First-principles data

Within r2SCAN+rVV10 for the defects, against the other code's G0W0 band edges, TeO3 in R-3c is found to have a p-type Fermi-level pinning energy relative to the G₀W₀ valence band maximum of 1.38 eV and an E_CBM(G0W0) − E_F at the n-type doping limit of -1.95 eV.